Calculated properties

Formula, System, Method, Remark, "Common logarithm of the rate constant of the back reaction in s⁻¹ per site, at 300 °C and unit coverages"
SiH3SiH2SiH2* → SiH2SiH2* + SiH3* on Si-terminated NbSi2(10-12), -, harmonic transition-state theory on RPBE//rev-vdW-DF2, an adsorbate has partly split, 3.5
surface reaction Si2H6_ads → SiH3SiH2_ads + H_ads on Mo(110) with 4.5 × 10¹⁴ cm⁻² of preadsorbed N(CH3)2, lateral cell area: 1.12 nm², harmonic transition-state theory on rev-vdW-DF2, "this method missed its lab check on clean surfaces' barriers; the layer rearranges into a higher form than its reference, and a lower one may exist; an adsorbed state may be short-lived; the saddle is mainly another motion than the bond's breaking", -10.7
the reaction SiI2N(C(CH3)(NCH3))(CH3)* → Me-amd* + SiI2* on Ni/Si-terminated NiSi(111), "Me-amd: N,N'-dimethylacetamidinate", harmonic transition-state theory on r2SCAN+rVV10//rev-vdW-DF2, "the same calculation in rev-vdW-DF2 missed its lab check on barriers; the surface itself rearranges; a bond is so stretched that an adsorbate may be little more than its pieces; only an estimate, as no saddle converged", 1.3
B2* dissociation into 2 B* on the Co/Si-terminated CoSi(100) surface, -, harmonic transition-state theory on RPBE//rev-vdW-DF2, "the saddle has no imaginary mode on a rigid slab; a lower path, on which other bonds change too, may exist; the barrier may be far too high, as the path may not begin at the reactant's lowest pose", 12.1
bond-breaking step that turns adsorbed Al(CH3)3F into adsorbed Al(CH3)3 plus fluorine adatom on Al/Ir-terminated IrAl(110), -, harmonic transition-state theory on optB88-vdW//rev-vdW-DF2, the same calculation in rev-vdW-DF2 missed its lab check on barriers; a bond is so stretched that an adsorbate may be little more than its pieces, 0.7
the reaction HI* + O* → OH* + I* on Si-terminated hexagonal MoSi2(10-11), -, harmonic transition-state theory on optB88-vdW//rev-vdW-DF2, the same calculation in rev-vdW-DF2 missed its lab check on barriers; the surface itself rearranges, 1.8
reaction Ti(cyclo[CCHCHCHCH])(CH3)2(Cp)* → Ti(CH3)2(Cp)* + cyclo[CCHCHCHCH]* on Si-terminated C54-TiSi2(111), -, harmonic transition-state theory on r2SCAN+rVV10//rev-vdW-DF2, "the same calculation in rev-vdW-DF2 missed its lab check on barriers; the surface itself rearranges; the path may rise further; only an estimate, as no saddle converged", 8.7
the reaction Al(CH3)2(Cp)* → Al(CH3)(Cp)* + CH3* on Al-terminated θ-CuAl2(001), -, harmonic transition-state theory on RPBE//rev-vdW-DF2, a bond is so stretched that an adsorbate may be little more than its pieces, 6.3